{"formula": "ordered YTa0.5Nb0.5O4", "sg": "#5", "xc": "PBE", "lattice parameter a [Å]": 7.069, "lattice parameter b [Å]": 11.08, "unit-cell parameter c [Å]": 5.106, "mass density [g cm⁻³]": 6.391, "average nearest-neighbor distance [Å]": 1.968, "angle β between the conventional lattice vectors a and c [°]": 131.1}